Crystal  Symmetry  Case  Theory  Remark  Spin density integrated over the atom's Voronoi cell [electrons]
diamond cubic Si  Fd-3m  substitutional Rh, charge 0, spin 1/2, about C3v symmetry, nucleus: Rh with 4 Si at 2.30 to 2.34 Å, part of the defect, 2.34 Å from the atom with the most spin  r²SCAN on HSE06 geometries  sensitive to the k-mesh  0.217